methylated amorphous SiO$_{2}$ with 2.8 Si-CH$_{3}$/nm² and 1.4 OH/nm² (model of SiOCH), reaction O-H* + Ta(NtBu)(NMe2)3 → O-Ta(NHtBu)(NMe2)3* (Ta(NtBu)(NMe2)3 = (tert-butylimido)tris(dimethylamido)tantalum) at a full inhibitor layer of (dimethylamino)trimethylsilane (bound by SiMe3(NMe2) + H* → SiC3H9* + C2H7N; 0.7 per nm²), 1.45 nm² cell, gas at 10 Pa / transition-state theory on HSE06-D3(BJ)//r2SCAN+rVV10 (remark: not checked against measurements; one patch of a glass that a learned potential made; the product can fall back, so it assumes a further step that takes 1 s; the slab may have a lower form; with estimated vibrations) / log10 of the net rate per site in s⁻¹ at 150 °C, ignoring competing reactions -3.7 / log10 of the net rate per site in s⁻¹ at 250 °C, ignoring competing reactions -5.6 / log10 of the net rate per site in s⁻¹ at 350 °C, ignoring competing reactions -7.6